hexagonal La2O3 (space group P-3m1), Hf on La's site next to interstitial O, charge -1, C3 but nearly C3v symmetry, local vibrational mode: the 2nd highest of 4, mostly of atoms other than the defect's O | HSE06 at r2SCAN's lattice (remark: its lab check passed, but had no case like this; the structure may be metastable in r2SCAN) | harmonic frequency ω: 632 cm⁻¹
amorphous In-Ga-Zn oxide (In:Ga:Zn = 1:1:4), H atom (of a hydroxyl; nearest O at 1.002 and 1.60 Å; its O has Zn at 1.98 Å (which has 3 O), Zn at 2.01 Å (4 O), Zn at 2.15 Å (5 O)) at interstitial H (charge -1; as a hydroxyl; nearest metals Zn at 2.3 Å, Zn at 2.7 Å, Zn at 2.7 Å, Ga at 2.8 Å and In at 2.8 Å) | LAK on r2SCAN geometries (remark: such values missed their lab check, which had only other elements; a learned potential made the glass; metals trap two of the electrons, and in HSE06 such forms are almost never as stable as charge +1; includes a lasting rearrangement of the glass) | electric quadrupole coupling constant C_Q of the ²H nucleus: 0.185 MHz | EFG tensor asymmetry: 0.04
reaction Hf(N(CH3)2)3(NH2)* + H* → Hf(N(CH3)2)2(NH2)* + HN(CH3)2* on Hf/N-terminated HfN(100) | optB88-vdW//rev-vdW-DF2 (remark: this method puts whole depositions too far uphill) | energy change of the surface reaction, each species adsorbed on its own: 1.24 eV
AlN, C_N–Ti_Al center, charge +1, spin 1/2, about C3v symmetry, nucleus: Al with 3 N at 1.87 to 1.89 Å and 1 C at 1.98 Å, 1.98 Å from the atom with the most spin, mean of 3 alike | DD-PBE0 on HSE06 geometries | aluminum-27 nuclear quadrupole coupling eQV_zz/h: 3.67 MHz | Voronoi spin population of the atom: 0.007 electrons
adsorbate-free β-Ga2O3(010), reaction Ga* + 3 HCl(g) + 2 N2H4(g) → Ga vacancy holding 3 H + GaCl3(N2H4)2(g) at a top Ga atom (originally bonded to 3 O), 1.37 nm^2 surface supercell | HSE06-D3(BJ)//r2SCAN+rVV10 (remark: not checked against measurements; the surface is metastable, as it has a lower form) | overall ΔE per removed atom: -6.31 eV
Si4O5N2/Si(001) stack, added Cl atom (bonded to 1 Si at 2.04 Å; 2.9 Å into the amorphous Si4O5N2 from the interface) at a Si dangling bond (backed by two N and one O) with added Cl (charge 0; 2.3 Å into the amorphous Si4O5N2 from the interface) in a stack | PBEsol ΔSCF on HSE06 geometries (remark: atoms' shifts narrowly missed their lab check; one small model of the interface) | Cl 2p3/2 peak position in binding energy (zero at the Si VBM, one-point experimental calibration): 199.49 eV
the gas-phase ligand exchange Pt(CH3)2(cod) + SiH2Cl2 → PtH(CH3)(cod) + SiHCl2CH3, cod: 1,5-cyclooctadiene | ωB97M-V//ωB97X-D3(BJ) (remark: not checked against measurements; part of the path wasn't followed, so the barrier may be higher) | enthalpy of the singlet transition state for step 1 of 2 relative to the separated reactants at 298 K: 44.5 kJ mol⁻¹
H2O2 adsorbed on Ir(111) precovered with 2.5 Me-amd per nm², 1.61 nm² cell, Me-amd: N,N'-dimethylacetamidinate | r2SCAN+rVV10//rev-vdW-DF2 (remark: the same calculation in rev-vdW-DF2 missed its lab check on clean surfaces; the clean surface's cell may differ in width; it binds differently on the clean surface) | ΔΔE_ads vs. clean surface (positive = weaker binding): -0.10 eV
Ag_Si in Ti5Si3(0001) (Si/Ti-terminated, site depth 2.6 Å) | r2SCAN+rVV10 on rescaled rev-vdW-DF2 geometries (remark: the same calculation in rev-vdW-DF2 missed its lab check on pure metals; the slab may have a lower magnetic state) | E_f(Ag_Si) with respect to solid Ag and Si: 2.76 eV | E_seg (vs. equivalent site 5.1 Å deep, negative when this site is preferred): -0.21 eV
W, V_W-mediated Pt_W diffusion, path: the lowest for long-range travel | GGA-PBEsol (remark: this method missed its lab check) | lowest eigenvalue of the saddle-point elastic dipole tensor relative to the orientation-averaged ground state (positive for lattice expansion): -3.8 eV | intermediate principal value of the saddle-point elastic dipole tensor relative to the orientation-averaged ground state (positive = expansive): 3.8 eV | max. principal value of the migration dipole tensor, transition state minus orientational average of the ground state (> 0 for expansion): 6.0 eV
WCl6 + CH3C(O)OH → W(CH3C(O)O)Cl5 + HCl (protonolysis, gas phase) | PW6B95-D3(BJ)//ωB97X-D3(BJ) (remark: the same calculation in ωB97M-V missed its lab check on transition metals' reaction enthalpies) | ΔH of reaction at 298 K: 6.0 kJ mol⁻¹
reaction MoCp(CO)2* → Mo(CO)2* + (Cp)* on Mo(110) precovered with 11.4 O per nm², cell cross-section 1.75 nm^2 | rev-vdW-DF2 (remark: this method missed its lab check on clean surfaces' barriers; the layer has a lower arrangement that the search missed; the barrier may be far too high, as the path may not begin at the reactant's lowest pose; the surface itself rearranges; the layer rearranges into a higher form than its reference, and a lower one may exist; the saddle is mainly another motion than the bond's breaking; the clean surface's cell may differ in width) | transition-state energy relative to that on the clean surface, both referenced to the gas phase: 3.20 eV